Computed values

transition-state theory on optB88-vdW//r2SCAN+rVV10 (no better than guessing on published processes) predicts that the initial uptake of (1,3-cyclohexadiene)(p-cymene)ruthenium with no inhibitor on clean (0001) surface of cobalt in comparison with amorphous SiO₂ bearing 4.1 OH per square nanometer (precursor partial pressure 10 Pa) (remark: r2SCAN+rVV10 missed its lab check on sticking probabilities; first steps on ideal surfaces, not a film's selectivity; one patch of a glass that a learned potential made; the limits are for a further step that takes 1 s or no time; the slab has a lower form; this approach missed its lab check on selectivity; uptake on SiO2 may be too low) has a lower limit of log10 of the uptake rate on Co(0001) over that on SiO2 (150 °C) of -0.7, a lower limit of log10 of the uptake rate on Co(0001) over that on SiO2 (250 °C) of -1.5, a lower limit of log10 of the uptake rate on Co(0001) over that on SiO2 (350 °C) of -1.6, a upper limit of log10 of the uptake rate on Co(0001) over that on SiO2 (150 °C) of 3.4, a upper limit of log10 of the uptake rate on Co(0001) over that on SiO2 (250 °C) of 5.7 and a upper limit of log10 of the uptake rate on Co(0001) over that on SiO2 (350 °C) of 6.7.